First-principles data

Task: estimate the DFT (r2SCAN) result for Zn replacing Hf near the interface of an amorphous HfO₂ layer on amorphous InGaZn₄O₇ (within a-HfO₂, 1.1 Å beyond interface 2, first shell of 6 O) (remark: one site in one model; a metastable level in HSE06; involves a charge at which the stack's own anions bond to each other; the same calculation in HSE06 missed its lab check).
Answer: transition level above valence band of amorphous InGaZn4O7 (0/-1) 0.39 eV

Q: What does HISS give for N replacing O near the interface of an amorphous Al₂O₃ layer on amorphous InGaZn₄O₇ (0.3 Å from interface 1 in a-Al₂O₃, coordinated by 1 Al, 1 Ga and 2 Zn) (remark: one site in one model; a metastable level in HSE06; includes a wider rearrangement of the stack; the same calculation in HSE06 missed its lab check)?
A: The transition level above valence band of amorphous InGaZn4O7 (0/-1) is 1.78 eV.